{"compound": "GeSiO4", "space_group": "Cmmm", "system": "+0.8% biaxial strain in the (001) plane", "method": "PBE", "distance from Ge to its farthest first-shell neighbor [Å]": 1.977, "out-of-plane strain normal to (001) [%]": -0.439}
{"compound": "ordered Sn0.2Ge0.4Si0.4", "space_group": "Cm", "system": "-2% biaxial strain parallel to (100)", "method": "PBEsol", "distance from Ge to its farthest first-shell neighbor [Å]": 2.600, "out-of-plane strain normal to (100) [%]": 1.183}